compound & system & theory & interatomic distance r(Si-As) for the bond to the departing group [Å] & unsigned wavenumber of the imaginary mode [1/cm] \\
\hline
second transition state in the aqueous cleavage of the Si-As bond of SiH2(OH)-AsH2 (a cluster model of arsenic-doped silicon) by HF with H3O⁺ & 3 further explicit waters, etchant at 1 mol/L, its parts already together, associative path; at this point: H transfer & B3LYP-D4/C-PCM & 2.396 & 897 \\